Simulation summary

compound	system	functional	remark	ΔΦ_ads [eV]	highest unscaled harmonic adsorbate frequency ω_max [cm-1]
CH4 on the CH3-modified Al3Ti(110) slab (aluminum termination, initial CH3 surface density 8.6 per nm²)	simulation cell of 1.4 nm² in the surface plane	rev-vdW-DF2	the surface itself rearranges; the layer rearranges into a lower form than its reference; an adsorbed state may be short-lived; the layer has a lower arrangement that the search missed; the layer is metastable	-0.03	3059